Calculated properties

GGA-PBEsol run on Ca₄GaTaO₈ (Cmmm) finished: energy of formation = -2.87 eV per atom
r²SCAN run on Nb₃TiC₂Ge₂ (P3m1) finished: energy of formation = -0.69 eV per atom
GGA-PBEsol run on C₄H₁₄F₂CoN₂O₆ (P2₁/c) finished: energy of formation = -0.85 eV per atom
PET-MAD-S 1.6 (machine-learned potential) run on Cs₂Li₂HfS₄ (C222) finished: energy of formation = -1.66 eV per atom
GGA-PBEsol run on TiNbCu₈ (P4/m) finished: energy of formation = 0.01 eV per atom
r²SCAN run on Mg₃Pt₂In₂ (R3̄m) finished: energy of formation = -0.65 eV per atom
r2SCAN+D3(BJ)-ATM run on ordered InAs₀.₈₇₅Sb₀.₁₂₅ (P4̄m2) finished: energy of formation = -0.34 eV per atom
HSE run on Ca₂InSbO₆ (R3) finished: energy of formation = -2.26 eV per atom
r2SCAN+rVV10 run on Hf₂TiSe₄Te₂ (C2/m) (remark: doubtful: it includes the strain energy of another functional's geometry) finished: energy of formation = -1.26 eV per atom
MACE-MPA-0 (machine-learned potential) run on Co₄PdFe (Cm) finished: energy of formation = 0.07 eV per atom
r²SCAN run on Cs5AgO2Te (P4/mmm) finished: energy of formation = -1.14 eV per atom
BEEF-vdW run on Mg₃Sc₂Co₂ (C2/m) (remark: doubtful: it includes the strain energy of another functional's geometry) finished: energy of formation = -0.10 eV per atom
PBE+U run on Cs₂RbVF₆ (P1̄) finished: energy of formation = -3.18 eV per atom
HSE run on IrPtNi2Al4 (R-3m) finished: energy of formation = -0.92 eV per atom
r²SCAN run on CoPt₃Ni₂V₃ (Imm2) finished: energy of formation = 0.07 eV per atom
GGA-PBEsol run on Fe14CoPb (Cmmm) finished: energy of formation = 0.15 eV per atom